DFT results

Q: What does r2SCAN+rVV10 give for the point defect Hf_V (8-fold site) in V₃Ru₅ intermetallic [Pbam, orthorhombic] (substitution level 1/12) (remark: doubtful: it includes the strain energy of another functional's geometry)?
A: The energy of substitution is 0.44 eV.

Task: estimate the PET-OMat-S+D3(BJ) (machine-learned potential) result for As substituting for Se (site 1 of 4) in HgZn4SSe4 [R3m] (1 in 12).
Answer: energy of substitution 1.82 eV

Task: estimate the r2SCAN+SOC result for the point defect Bi_Sn in GeSi₅C₅Sn [Pm, monoclinic] (substitution level 1/4) (remark: doubtful: it includes the strain energy of another functional's geometry).
Answer: energy of substitution 2.86 eV

Q: What does DFT (r2SCAN) give for the point defect Se_As in rubidium sodium platinum arsenide RbNaPtAs₂ [Cmcm, orthorhombic] (substitution level 1/16)?
A: The energy of substitution is -0.16 eV.

Task: estimate the optB88-vdW result for the point defect Sb_Te (site 2 of 4) in Cd₇Se₃Te₄ [P1, triclinic] (substitution level 1/8) (remark: doubtful: it includes the strain energy of another functional's geometry).
Answer: energy of substitution 1.46 eV

Q: What does hybrid DFT (HSE06) give for the point defect Cd_Zn in magnesium mercury zinc selenide MgHg₂Zn₂Se₅ [I-4m2, tetragonal] (substitution level 1/10) (remark: doubtful: it includes the strain energy of another functional's geometry)?
A: The energy of substitution is 0.17 eV.

Q: What does hybrid DFT (HSE06) give for the point defect Sb_Sn in lead tin oxide PbSnO₃ [R-3, rhombohedral] (substitution level 1/8) (remark: doubtful: it includes the strain energy of another functional's geometry)?
A: The energy of substitution is 2.48 eV.

Q: What does PET-OMat-S (machine-learned potential) give for the point defect C_As (site 2 of 2) in InGa₂P₂As [P3m1, trigonal] (substitution level 1/6)?
A: The energy of substitution is 2.66 eV.

Task: estimate the r2SCAN+D3(BJ)-ATM result for the point defect Ga_Cu in Pt₂CuAl intermetallic [P4/mmm, tetragonal] (substitution level 1/8).
Answer: energy of substitution -0.54 eV

Task: estimate the hybrid DFT (HSE06) result for the point defect Sc_Nb in A15 Nb₃In (substitution level 1/24) (remark: doubtful: it includes the strain energy of another functional's geometry).
Answer: energy of substitution -0.54 eV

Q: What does DFT (PBEsol) give for In substituting for Zn (site 2 of 3) in HgZn3Se2Te2 [R3m] (1 in 12) (remark: doubtful: it includes the strain energy of another functional's geometry)?
A: The energy of substitution is 0.47 eV.

Q: What does TM give for the point defect As_Si in titanium palladium silicide TiPdSi [Pnma, orthorhombic] (substitution level 1/16) (remark: doubtful: it includes the strain energy of another functional's geometry)?
A: The energy of substitution is 0.19 eV.